Q: What does DFT-r2SCAN give for Cs3PO4 (caesium phosphate) (space group Pnma)?
A: The theoretical density is 4.63 g/cm³, the signed distance to the hull of all other phases (positive above) is -178 meV/atom and the cohesion energy is 4.45 eV per atom.

Task: estimate the r²SCAN with spin-orbit coupling result for Pb2ZrTiO6 (PZT 50/50) (space group P4mm).
Answer: spin splitting at the top of the valence band with the r2SCAN meta-GGA 1 meV, linear spin-splitting coefficient at the valence band maximum (r2SCAN) 0.06 eV Å, Rashba-like share of the spin pattern at the top of the valence band (r2SCAN meta-GGA) 0.00 %, conduction-band-edge spin splitting calculated with r²SCAN 19 meV and r2SCAN k-linear spin-splitting coefficient at the CBM 0.40 eV Å

Task: estimate the r²SCAN+rVV10 result for PrBeN(101) (space group Cmcm).
Answer: work function Φ 2.66 eV

Q: What does DFT-r2SCAN give for FeAg24Sn7 (space group Imm2)?
A: The largest site-resolved magnetic moment is 3.25 Bohr magnetons, the magnetisation μ0M is 0.07 T, the spin polarization ratio at the Fermi energy (absolute value) is 7 % and the lowest energy among non-FM spin configurations, referenced to FM is 8 meV per magnetic atom.

Task: estimate the r²SCAN+rVV10 result for Zn2Sn2As3P (space group C2).
Answer: theoretical density 5.34 g/cm³, signed distance to the hull of all other phases (positive above) 2 meV/atom and cohesion energy 3.13 eV per atom

Q: What does DFT-r2SCAN give for Tb2(CN2)3 (space group R-3c) (remark: 4f moments left out)?
A: The net spin moment is 0.00 Bohr magnetons per atom.

Q: What does DFT-r2SCAN give for C14 HfAl2(10-11)?
A: The surface formation energy is 1.84 J/m2.

Task: estimate the DFT-r2SCAN result for neutral V_O in ZnNi2WO6 (space group R3) (O-rich).
Answer: defect formation enthalpy ΔHf 4.15 eV

Task: estimate the DFT-r2SCAN result for Mg2SnSe4(121) (space group Pnma).
Answer: surface formation energy 0.40 J/m2

Task: estimate the r²SCAN+U result for Ba7CrTi20O36 (space group P1).
Answer: formation energy -3.01 eV per atom

Q: What does DFT-r2SCAN give for Y3Mg2Os (space group P4/mmm)?
A: The formation energy is -0.17 eV per atom.

Q: What does r²SCAN+U+rVV10 give for Ti2V4O9 (space group C2/c)?
A: The volume is 10.3 Å³ per atom.

As measured, Mg3V2O8 (Cmce) has an optical gap of 3.85 eV (fundamental absorption boundary, optical absorption).
Task: estimate the DD-RSH-CAM result for Mg3V2O8 (magnesium orthovanadate) (space group Cmce).
Answer: calculated band gap 6.89 eV

Task: estimate the r²SCAN+rVV10 result for ordered W0.75Mo0.25S2(0001) (space group P-6m2).
Answer: electron affinity Eea calculated with a semilocal XC functional 4.39 eV and depth of the valence band maximum below the vacuum level in semilocal DFT 5.33 eV

Q: What does DFT-HSE06 give for BaMg2Sb2 (space group P-3m1)?
A: The calculated min. direct gap is 2.15 eV and the calculated SOC-corrected band gap is 1.13 eV.

Q: What does a search for surface states (r²SCAN) give for CaTi2SnO6 (space group Amm2) (remark: may differ on a face or cut of like energy)?
A: The calculated in-gap extent of unoccupied surface states below the bulk CBM is 0.00 eV, the calculated energy by which filled surface states extend into the bandgap is 0.00 eV and the calculated total extent of surface states into the band gap is 0.00 eV.